intermetallic Ca₃Au₄Al₂ (C2/m); r2SCAN (remark: metallic, and in good metals electrons carry most of the heat); K/G: 2.88; longitudinal elastic wave velocity (vl): 3.50 km s⁻¹; vt: 1.71 km s⁻¹; average elastic wave velocity vm: 1.92 km s⁻¹; Debye temperature (ΘD): 203 K; theoretical minimum κL: 0.49 W/m-K
SiNCl (Pca2₁); r²SCAN+rVV10; K/G: 1.28; longitudinal elastic wave velocity (vl): 5.64 km s⁻¹; vt: 3.49 km s⁻¹; average elastic wave velocity vm: 3.85 km s⁻¹; Debye temperature (ΘD): 443 K; theoretical minimum κL: 1.0 W/m-K
La₂MgAlN (lanthanum magnesium aluminum nitride) (P4/mmm); r2SCAN (remark: metallic, and in good metals electrons carry most of the heat); K/G: 1.53; longitudinal elastic wave velocity (vl): 5.21 km s⁻¹; vt: 3.08 km s⁻¹; average elastic wave velocity vm: 3.41 km s⁻¹; Debye temperature (ΘD): 355 K; theoretical minimum κL: 0.78 W/m-K
Mg₂WMoO₆ (magnesium tungsten molybdenum oxide) (P2₁/c); r²SCAN+U; K/G: 2.21; longitudinal elastic wave velocity (vl): 6.87 km s⁻¹; vt: 3.65 km s⁻¹; average elastic wave velocity vm: 4.08 km s⁻¹; Debye temperature (ΘD): 550 K; theoretical minimum κL: 1.6 W/m-K
Ca2Pt4Al3 (Cmce); r2SCAN (remark: metallic, and in good metals electrons carry most of the heat); K/G: 2.83; longitudinal elastic wave velocity (vl): 4.34 km s⁻¹; vt: 2.13 km s⁻¹; average elastic wave velocity vm: 2.39 km s⁻¹; Debye temperature (ΘD): 272 K; theoretical minimum κL: 0.70 W/m-K
C8H10Br3Cu2NO2 (P-1); r²SCAN+rVV10; K/G: 3.12; longitudinal elastic wave velocity (vl): 2.95 km s⁻¹; vt: 1.40 km s⁻¹; average elastic wave velocity vm: 1.57 km s⁻¹; Debye temperature (ΘD): 204 K; theoretical minimum κL: 0.61 W/m-K
RhAsSe (Pca21); r2SCAN; K/G: 1.55; longitudinal elastic wave velocity (vl): 5.73 km s⁻¹; vt: 3.37 km s⁻¹; average elastic wave velocity vm: 3.74 km s⁻¹; Debye temperature (ΘD): 427 K; theoretical minimum κL: 1.0 W/m-K
FeInAlF₆ (iron indium aluminum fluoride) (C2); r²SCAN+U; K/G: 4.13; longitudinal elastic wave velocity (vl): 3.90 km s⁻¹; vt: 1.67 km s⁻¹; average elastic wave velocity vm: 1.89 km s⁻¹; Debye temperature (ΘD): 224 K; theoretical minimum κL: 0.64 W/m-K